First-principles data

At the r²SCAN level, the 12 O atoms (those within 4 Å of the defect) at interstitial H (charge -1; as H on metal; nearest metals Zn at 1.8 Å, In at 1.9 Å, Zn at 2.5 Å, In at 3.4 Å and Zn at 3.5 Å) in amorphous InGaZnO4 (cooled at 3 K/ps) (remark: not checked against measurements; a learned potential made the glass; usually not the lowest form at this charge; includes a lasting rearrangement of the glass; without the cell's charged background, about 0.2 eV higher per unit of positive charge) shows an initial-state contribution to the mean oxygen 1s binding-energy shift from the same atoms in the absence of the defect of 0.13 eV.

According to r²SCAN, the 11 non-hydroxyl O atoms (those within 4 Å of the defect) at interstitial H (charge -1; as a hydroxyl; nearest metals Zn at 2.5 Å, In at 2.7 Å, In at 2.7 Å, In at 2.9 Å and Ga at 3.1 Å) in amorphous In-Ga-Zn oxide (In:Ga:Zn = 4:2:3) (remark: not checked against measurements; a learned potential made the glass; it may ionize in a larger cell; metals trap two of the electrons, and in HSE06 such forms are almost never as stable as charge +1; without the cell's charged background, about 0.2 eV higher per unit of positive charge) has an initial-state contribution to the mean oxygen 1s binding-energy shift from the same atoms in the absence of the defect of -0.03 eV.

At the r²SCAN level, the 11 O atoms (those within 4 Å of the defect) at an O vacancy (charge 0; the missing O was bonded to 3 In and 1 Zn; nearest metals Zn at 1.5 Å, In at 2.0 Å, In at 2.4 Å, In at 2.7 Å and In at 3.4 Å) in amorphous mixed oxide of indium, gallium and zinc in the atomic proportions 3:1:2 (remark: not checked against measurements; a learned potential made the glass; includes a lasting rearrangement of the glass) shows an initial-state contribution to the mean oxygen 1s binding-energy shift from the same atoms in the absence of the defect of 0.06 eV.

At the r²SCAN level, the 11 non-hydroxyl O atoms (those within 4 Å of the defect) at interstitial H (charge -1; as a hydroxyl; nearest metals In at 2.4 Å, In at 2.5 Å, In at 2.6 Å, Ga at 2.8 Å and In at 3.1 Å) in amorphous In-Ga oxide (In:Ga = 2:1) (remark: not checked against measurements; a learned potential made the glass; the structure isn't a minimum in HSE06; it may ionize in a larger cell; metals trap two of the electrons, and in HSE06 such forms are almost never as stable as charge +1; without the cell's charged background, about 0.2 eV higher per unit of positive charge) shows an initial-state contribution to the mean oxygen 1s binding-energy shift from the same atoms in the absence of the defect of -0.11 eV.

At the r²SCAN level, the 11 O atoms (those within 4 Å of the defect) at an O vacancy (charge +2; the missing O was bonded to 3 In; nearest metals In at 2.4 Å, In at 2.6 Å, In at 2.9 Å, In at 2.9 Å and Zn at 3.2 Å) in amorphous mixed oxide of indium, gallium and zinc in the atomic proportions 10:1:1 (remark: not checked against measurements; a learned potential made the glass; without the cell's charged background, about 0.2 eV higher per unit of positive charge) shows an initial-state contribution to the mean oxygen 1s binding-energy shift from the same atoms in the absence of the defect of 0.18 eV.

At the r²SCAN level, the 12 O atoms (those within 4 Å of the defect) at an O vacancy holding one H (charge +1; as H on metal; the missing O was bonded to 3 Ga; nearest metals Ga at 1.8 Å, Ga at 2.0 Å, Ga at 2.9 Å, Ga at 3.0 Å and Ga at 3.4 Å) in amorphous Ga2O3 (remark: not checked against measurements; a learned potential made the glass; without the cell's charged background, about 0.2 eV higher per unit of positive charge) shows an initial-state contribution to the mean oxygen 1s binding-energy shift from the same atoms in the absence of the defect of 0.10 eV.

At the r²SCAN level, the 10 non-hydroxyl O atoms (those within 4 Å of the defect) at interstitial H (charge -1; as a hydroxyl; nearest metals Zn at 2.3 Å, Zn at 2.4 Å, In at 2.5 Å, Ga at 2.6 Å and Ga at 2.8 Å) in amorphous mixed oxide of indium, gallium and zinc in the atomic proportions 1:1:2 (remark: not checked against measurements; a learned potential made the glass; it may ionize in a larger cell; metals trap two of the electrons, and in HSE06 such forms are almost never as stable as charge +1; without the cell's charged background, about 0.2 eV higher per unit of positive charge) shows an initial-state contribution to the mean oxygen 1s binding-energy shift from the same atoms in the absence of the defect of -0.26 eV.

At the PBEsol on r²SCAN geometries level, the model's 48 O atoms bonded to four Hf in the amorphous HfO2 in a stack of Ti3AlC(001)/a-HfO2/Ti3AlC(001) MIM structure (remark: atoms' shifts narrowly missed their lab check; one small model of the interface; the stack's own moments are left out; the shift's zero is unsure by a few tenths of an eV) shows a mean oxygen 1s core-level binding-energy shift (initial state) from the average over the amorphous HfO2 region 3 to 5.5 Å from the metal of 0.19 eV, a minimum initial-state O 1s core-level shift relative to the mean line in amorphous HfO2 3 to 5.5 Å from the metal of -0.44 eV and a maximum initial-state O 1s core-level shift relative to the mean line in amorphous HfO2 3 to 5.5 Å from the metal of 0.74 eV.

At the PBEsol on HSE06 geometries level, the model's 7 O atoms bonded to one Ga, one In and one Zn in the amorphous InGaZnO4 in a stack of a-SiO2-coated a-InGaZnO4 (remark: atoms' shifts narrowly missed their lab check; one small model of the interface) shows an average initial-state binding-energy shift ΔE_B of the O 1s level from its mean in the interior of the amorphous InGaZnO4 of -0.17 eV, a minimum O 1s binding energy shift without final-state screening, measured from the average line inside the amorphous InGaZnO4 of -0.39 eV and a maximum initial-state O 1s core-level shift relative to the mean line inside the amorphous InGaZnO4 of 0.06 eV.

At the r²SCAN level, the 12 non-hydroxyl O atoms (those within 4 Å of the defect) at interstitial H (charge +1; as a hydroxyl; nearest metals Zn at 2.5 Å, In at 2.6 Å, Ga at 2.6 Å, In at 2.7 Å and In at 3.0 Å) in amorphous mixed oxide of indium, gallium and zinc in the atomic proportions 4:1:1 (remark: not checked against measurements; a learned potential made the glass; without the cell's charged background, about 0.2 eV higher per unit of positive charge) shows an initial-state contribution to the mean oxygen 1s binding-energy shift from the same atoms in the absence of the defect of -0.11 eV.

According to PBEsol on HSE06 geometries, the model's 23 O atoms bonded to one Al and one Si in the amorphous Al2SiO5 in a stack of Al2SiO5/GaN(0001) (remark: atoms' shifts narrowly missed their lab check; one small model of the interface) has an average initial-state binding-energy shift ΔE_B of the O 1s level from its mean in the interior of the amorphous Al2SiO5 of -0.60 eV, a minimum O 1s binding energy shift without final-state screening, measured from the average line inside the amorphous Al2SiO5 of -1.27 eV and a maximum initial-state O 1s core-level shift relative to the mean line inside the amorphous Al2SiO5 of 0.14 eV.

According to r²SCAN, the 19 non-hydroxyl O atoms (those within 4 Å of the defect) at an O vacancy holding two H (charge +2; as one H on metal and a hydroxyl; the missing O was bonded to 2 In and 2 Zn; nearest metals Zn at 2.0 Å, In at 2.1 Å, In at 2.6 Å, Zn at 3.0 Å and Zn at 3.0 Å) in a-InZnO (In:Zn = 1:2) (remark: not checked against measurements; a learned potential made the glass; without the cell's charged background, about 0.2 eV higher per unit of positive charge) has an initial-state contribution to the mean oxygen 1s binding-energy shift from the same atoms in the absence of the defect of 0.16 eV.

At the r²SCAN level, the 13 O atoms (those within 4 Å of the defect) at interstitial H (charge -1; as H on metal; nearest metals Ga at 1.7 Å, Zn at 1.7 Å, Ga at 2.5 Å, Zn at 2.7 Å and Ga at 3.0 Å) in amorphous In-Ga-Zn oxide (In:Ga:Zn = 1:2:1) (remark: not checked against measurements; a learned potential made the glass; usually not the lowest form at this charge; includes a lasting rearrangement of the glass; without the cell's charged background, about 0.2 eV higher per unit of positive charge) shows an initial-state contribution to the mean oxygen 1s binding-energy shift from the same atoms in the absence of the defect of 0.20 eV.

According to r²SCAN, the 13 non-hydroxyl O atoms (those within 4 Å of the defect) at interstitial H (charge +1; as a hydroxyl; nearest metals Ga at 2.4 Å, Zn at 2.4 Å, Zn at 2.6 Å, Ga at 3.2 Å and Zn at 3.4 Å) in amorphous mixed oxide of indium, gallium and zinc in the atomic proportions 1:3:6 (remark: not checked against measurements; a learned potential made the glass; without the cell's charged background, about 0.2 eV higher per unit of positive charge) has an initial-state contribution to the mean oxygen 1s binding-energy shift from the same atoms in the absence of the defect of 0.13 eV.

At the r²SCAN level, the 18 non-hydroxyl O atoms (those within 4 Å of the defect) at an O vacancy holding two H (charge +2; as one H on metal and a hydroxyl; the missing O was bonded to 3 In and 1 Zn; nearest metals In at 2.1 Å, In at 2.1 Å, In at 2.6 Å, Zn at 2.7 Å and In at 3.6 Å) in amorphous mixed oxide of indium, gallium and zinc in the atomic proportions 5:1:3 (remark: not checked against measurements; a learned potential made the glass; includes a lasting rearrangement of the glass; without the cell's charged background, about 0.2 eV higher per unit of positive charge) shows an initial-state contribution to the mean oxygen 1s binding-energy shift from the same atoms in the absence of the defect of 0.08 eV.

At the PBEsol on HSE06 geometries level, the model's 3 O atoms bonded to one Si and one Zr in the amorphous ZrO2 in a stack of film of ZrO2 on SiO2-covered Si(001) (remark: atoms' shifts narrowly missed their lab check; one small model of the interface; includes this model's interface dipole) shows a mean ΔE_B(O 1s) (initial state, relative to mean E_B inside amorphous SiO2 on the channel top surface) of -0.53 eV, a lowest initial-state O 1s chemical shift referenced to the average binding energy in the interior of the amorphous SiO2 on the upper channel surface of -1.05 eV and a max ΔBE_initial(O 1s) vs. the interior average of a-SiO2 on the upper channel surface of -0.09 eV.

At the PBEsol on HSE06 geometries level, the model's 14 O atoms bonded to two Sn and one Si in the amorphous SiO2 in a stack of amorphous SiO2 on rutile SnO2(101) (remark: atoms' shifts narrowly missed their lab check; one small model of the interface; includes this model's interface dipole) shows a mean initial-state O 1s binding-energy shift (relative to the mean line inside the rutile SnO2) of 0.29 eV, a lowest initial-state O 1s binding-energy shift (relative to the mean line inside the rutile SnO2) of -0.31 eV and a highest initial-state O 1s binding-energy shift (relative to the mean line inside the rutile SnO2) of 0.74 eV.

According to r²SCAN, the 12 O atoms (those within 4 Å of the defect) at an O vacancy (charge 0; the missing O was bonded to 1 Ga and 3 Zn; nearest metals Ga at 1.6 Å, Zn at 1.8 Å, Zn at 2.5 Å, Zn at 2.7 Å and Ga at 3.6 Å) in amorphous Ga-Zn oxide (Ga:Zn = 1:1) (remark: not checked against measurements; a learned potential made the glass) has an initial-state contribution to the mean oxygen 1s binding-energy shift from the same atoms in the absence of the defect of 0.01 eV.

According to r²SCAN, the 10 non-hydroxyl O atoms (those within 4 Å of the defect) at interstitial H (charge -1; as a hydroxyl; nearest metals In at 2.6 Å, In at 2.6 Å, Ga at 2.6 Å, In at 3.0 Å and In at 3.1 Å) in amorphous mixed oxide of indium, gallium and zinc in the atomic proportions 2:1:1 (remark: not checked against measurements; a learned potential made the glass; it may ionize in a larger cell; metals trap two of the electrons, and in HSE06 such forms are almost never as stable as charge +1; includes a lasting rearrangement of the glass; without the cell's charged background, about 0.2 eV higher per unit of positive charge) has an initial-state contribution to the mean oxygen 1s binding-energy shift from the same atoms in the absence of the defect of -0.07 eV.

According to PBEsol on HSE06 geometries, the model's 4 O atoms bonded to three Hf and one La in the amorphous HfO2 in a stack of La-doped HfO2/SiO2 bilayer on the Si(001) substrate (remark: atoms' shifts narrowly missed their lab check; one small model of the interface; includes this model's interface dipole) has a mean ΔE_B(O 1s) (initial state, relative to mean E_B inside amorphous SiO2 on the channel top surface) of -0.63 eV, a lowest initial-state O 1s chemical shift referenced to the average binding energy in the interior of the amorphous SiO2 on the upper channel surface of -0.85 eV and a max ΔBE_initial(O 1s) vs. the interior average of a-SiO2 on the upper channel surface of -0.44 eV.

According to PBEsol on r²SCAN geometries, the model's 4 O atoms bonded to three Mo and two Hf in the monoclinic HfO2(010) in a stack of monoclinic HfO2(010) between Mo(110) electrodes (remark: atoms' shifts narrowly missed their lab check; one small model of the interface; the shift's zero is unsure by a few tenths of an eV) has an average initial-state O 1s core-level shift relative to the mean binding energy 3–5.5 Å from the metal in monoclinic HfO2(010) of 0.96 eV, a lower end of the range of initial-state O 1s binding-energy shifts, relative to the line averaged over the region of monoclinic HfO2(010) lying 3 to 5.5 Å from the metal of 0.73 eV and an O 1s initial-state CLS, maximum (ref. mean line in m-HfO2(010), 3–5.5 Å from metal) of 1.09 eV.

According to PBEsol on r²SCAN geometries, the model's 12 O atoms bonded to two Zr and one Ti in the monoclinic ZrO2(010) in a stack of monoclinic ZrO2(010) between TiN(001) electrodes (remark: atoms' shifts narrowly missed their lab check; one small model of the interface; the stack has a lower, rebuilt form; the stack's own moments are left out; the shift's zero is unsure by a few tenths of an eV) has an average initial-state O 1s core-level shift relative to the mean binding energy 3–5.5 Å from the metal in monoclinic ZrO2(010) of -0.21 eV, a lower end of the range of initial-state O 1s binding-energy shifts, relative to the line averaged over the region of monoclinic ZrO2(010) lying 3 to 5.5 Å from the metal of -0.47 eV and an O 1s initial-state CLS, maximum (ref. mean line in m-ZrO2(010), 3–5.5 Å from metal) of 0.17 eV.

According to r²SCAN, the 12 O atoms (those within 4 Å of the defect) at interstitial H (charge -1; as H on metal; nearest metals In at 1.8 Å, Ga at 2.7 Å, Ga at 2.7 Å, Zn at 2.8 Å and Zn at 2.9 Å) in amorphous mixed oxide of indium, gallium and zinc in the atomic proportions 1:3:2 (remark: not checked against measurements; a learned potential made the glass; usually not the lowest form at this charge; without the cell's charged background, about 0.2 eV higher per unit of positive charge) has an initial-state contribution to the mean oxygen 1s binding-energy shift from the same atoms in the absence of the defect of -0.12 eV.

According to PBEsol on HSE06 geometries, the model's 5 O atoms bonded to four Al in the amorphous Al2O3 in a stack of Al2O3 on the In-terminated (001) face of InP (remark: atoms' shifts narrowly missed their lab check; one small model of the interface) has an average initial-state binding-energy shift ΔE_B of the O 1s level from its mean in the interior of the amorphous Al2O3 of 0.03 eV, a minimum O 1s binding energy shift without final-state screening, measured from the average line inside the amorphous Al2O3 of -0.25 eV and a maximum initial-state O 1s core-level shift relative to the mean line inside the amorphous Al2O3 of 0.35 eV.